Computed values

## ordered Sn0.5Si2Ge0.5N4 (Pm)
r2SCAN results
average volume per atom: 11.6 A^3/atom